formula & space group & case & method & result & measured \\
\hline
Al$_{12}$Mo & Im-3, #204 & - & PBEsol & bulk modulus 96 GPa & - \\
BiK$_3$O$_3$ & P2$_1$3, #198 & gap: G0W0 & derived from HSE06, and from the Bethe-Salpeter equation (on r²SCAN's bands, from G0W0's gap), with any spin-orbit correction & first bright exciton energy with spin-orbit correction 4.12 eV & - \\
chalcopyrite SnMgAs$_2$ & - & (100)-oriented surface & r²SCAN & specific surface energy 0.74 J m-2 & - \\
molybdenum pentoxide & I-4, #82 & - & r²SCAN+U & formation energy from the elements -1.91 eV per atom & - \\
MgCu$_2$GeTe$_4$ & I-42m, #121 & carriers: holes & HSE06 & HSE06 hole effective mass along the lightest direction 0.41 m_e; HSE06-calculated hole mass m$_h$ along the highest-mass direction 0.47 m_e; assured hole density-of-states effective mass (HSE06) 0.58 m_e; valence-band N$_v$*K* at the HSE06 level 1.5; assured hole Fermi surface complexity factor (HSE06) 1.5; min[E$_{VB1}$(k) − E$_{VB2}$(k)] for the top two valence bands near the VBM (HSE06) 0.01 eV & - \\
B-type dysprosium oxide & - & - & r²SCAN0 & electronic contribution to the dielectric constant 3.74; lowest zone-center optical phonon frequency 72 cm^-1; top of the phonon spectrum at Γ with the LO–TO correction applied 653 cm^-1 & Dy2O3 (Ia-3): electronic permittivity 3.42 (optical region, evaporated thin film) \\
Al$_2$GaN$_3$ & Cmc2$_1$, #36 & - & a fit to the RPA's screening (on r²SCAN's bands) & inverse screening length 1.40 Å⁻¹ & - \\
PtTmAs & P6$_3$/mmc, #194 & - & Meep, on r²SCAN & dense L/S contrast of the mask 97.7 %; mask-induced best-focus difference between two pitches 5.6 nm & - \\
VNiO$_4$ & C2/c, #15 & temperature: 300 & r²SCAN+U & r2SCAN+U BTE 4ph share of heat-carrying phonon scattering at room temperature 3.0 %; phonon mean free path at 50% cumulative lattice thermal conductivity at room temperature (BTE, r2SCAN+U) 32.6 nm & - \\
CuYBaSe$_3$ & Cmcm, #63 & (130)-oriented surface & r²SCAN & specific surface energy 0.44 J m-2 & - \\
GeVO2 & R-3m & - & r²SCAN & formation energy from the elements -1.82 eV per atom & - \\
Sn$_3$SrSe$_4$ & Pm-3m, #221 & - & r²SCAN+rVV10 & volume per atom 27.8 Å³ per atom & - \\
Nb3Mo3SnGe & R3 & - & r²SCAN & volume per atom 16.7 Å³ per atom & - \\
CdMg$_2$O$_3$ & P-3m1, #164 & - & r²SCAN with the gap of HSE06, with independent particles & maximum principal long-wavelength index of refraction 1.93; effective single-oscillator energy 8.6 eV & - \\
SnGa$_4$Sb$_2$Te & I-42m, #121 & - & Boltzmann equation in r²SCAN+rVV10 & off-diagonal fraction κ$_{OD}$/κ$_L$ at room temperature (BTE, r2SCAN) 1.04 %; ratio of the largest to the smallest principal lattice thermal conductivity at room temperature in r2SCAN with van der Waals interactions 1.11; vdW-corrected r2SCAN phonon thermal conductivity κ$_{ph}$ in the direction of poorest heat conduction at room temperature 13.39 W/m-K; mean relative phonon linewidth at room temperature (dispersion-corrected r2SCAN) 0.7 %; BTE-calculated mean phonon thermal conductivity κ$_{ph}$ at room temperature using the r²SCAN functional 14.39 W/m-K & - \\
GaNi$_7$As$_2$ & I4/mmm, #139 & (001)-oriented surface & PET-MAD & non-dissociative H$_2$ adsorption energy for structures optimised and evaluated with a machine-learning interatomic potential -0.62 eV & - \\